2H-WSe2 (P63/mmc), Rh substituting for W, 1 in 8 / rVV10 / substitution energy: 2.00 eV
RuCo2NiPtAl5 (Amm2) / PET-OMat-S (machine-learned potential) / shear modulus (Hill average): 77.29 GPa / Young's modulus (Hill average): 202.1 GPa / highest zone-centre vibration of the computed cell: 376.3 cm⁻¹ / energy of mixing from RuCo2Ni2Al5 and RuCo2Pt2Al5 in the Amm2 structure: 7.182 meV/atom / Poisson's ratio (Hill average): 0.308 / longitudinal speed of sound in a polycrystal: 5.936 km/s
tetragonal Ga3Al2As2Sb3 (I-4m2, no. 119), (100) face, 8.4 Å thick / r²SCAN (remark: doubtful: the cells may differ in a second way, such as a distortion that only some of them made, so their differences needn't come from the stated change) / calculated smallest direct gap: 0.872 eV
tetragonal K2UO4 (I4/mmm, no. 139) / HSE / calculated widest gap near the Fermi level: 3.925 eV / calculated gap between filled and empty levels: 3.925 eV
orthorhombic Ti5Ge2Bi (Fmmm, no. 69), zinc substituting for germanium, 1 of 8 replaced / r²SCAN / density of states within about 0.4 eV of the Fermi level: 1.005 states/eV per atom
orthorhombic WMoRuIr (Pmmm, no. 47), neutral antisite ruthenium on the molybdenum sublattice, 32-atom supercell, referenced to the pure elements / GGA-PBEsol / formation energy: 0.06 eV
SrCa2NSb (P4/mmm) / PET-OMat-S (machine-learned potential) / bulk modulus: 52 GPa
Sr2PbO4-type Cd2SnO4, lead substituting for cadmium, 1 of 8 replaced / evGW0@r2SCAN / calculated widest gap near the Fermi level: 2.135 eV / calculated gap between filled and empty levels: 2.135 eV
AuTlS2 (P4/mbm) / HSE / calculated smallest direct gap: 1.427 eV / hole mass (harmonic mean over directions): 0.501 m_e
triclinic VNCl4 (P-1, no. 2), oxygen substituting for nitrogen, 1 of 6 replaced / LC-ωPBE (remark: doubtful: differences from other cells or methods may come from unequal k-meshes, smearings or other settings) / largest spin moment on one atom: 0.846 μB
laitakarite (Bi4Se3) (R-3m), O substituting for Se (3-fold site), 1 in 12 / vdW-DF2 / substitution energy: -0.82 eV
Lu2FeS4 (Fd-3m), Br substituting for S, 1 in 16 / MACE-MPA-0 (machine-learned potential) / substitution energy: 0.21 eV
orthorhombic Hf4Zr2VSb2 (Amm2, no. 38) / GGA-PBEsol / mean distance from Hf to its 2 nearest neighbours: 2.893 Å
tetragonal SrPt2GaGe (P4/nmm, no. 129) / r²SCAN / density of states within about 0.2 eV of the Fermi level: 0.517 states/eV per atom
tetragonal Ba2Ca2As2O (I4/mmm, no. 139), neutral calcium vacancy, 35-atom supercell, referenced to the pure elements / r²SCAN / formation energy: 4.51 eV
W5Ag (Cmmm), (010) surface, 13.9 Å film / GGA-PBEsol / work function: 4.47 eV
hexagonal Ca5As3 (P6_3/mcm, no. 193), silicon substituting for arsenic, 16.7% Si-doped / LDA / density of states within about 0.4 eV of the Fermi level: 0.267 states/eV per atom
orthorhombic SrSn2Te3 (Immm, no. 71), (010) face, 9.6 Å thick / BEEF-vdW / electron affinity: 3.64 eV
Au3Ag4In2 (C2/m) / r²SCAN / density of states within about 0.2 eV of the Fermi level: 0.291 states/eV per atom
tetragonal TmNi2P2 (I4/mmm, no. 139) / HSE03 / density of states within about 0.2 eV of the Fermi level: 0.787 states/eV per atom / spin polarisation near the Fermi level: -62.88 % / largest spin moment on one atom: 1.335 μB
cubic MgTaRuCo (F-43m, no. 216), neutral antisite cobalt on the magnesium sublattice, 32-atom supercell, referenced to the pure elements / r²SCAN (remark: doubtful: it includes the strain energy of another functional's geometry) / formation energy: 0.70 eV
cubic TiAs (P2_13, no. 198), (001) face, 7.5 Å thick / r²SCAN / work function: 4.02 eV
monoclinic Ge4Sn (C2/m, no. 12) / r²SCAN / mean distance from Sn to its 4 nearest neighbours: 2.663 Å
TaSi3C4 (Amm2), Nb substituting for Ta, 1 in 4 / GFN1-xTB (tight binding) / density of states within about 0.4 eV of the Fermi level: 0.422 states/eV per atom